First-principles data

compound  space group  functional  energy separation to the next valence band of the same spin [eV]
Li2AcPuO6  R-3  r²SCAN  0.00